formula & system & functional & remark & computed band gap (counting any defect levels) [eV] \\
\hline
wurtzite AlN with In on 8.33% of the cation sites and Lu on 8.33% of the cation sites & stress-free, one quasi-random Al40In4Lu4N48 cell & hybrid DFT (HSE06) & this method missed its lab check & 4.50 \\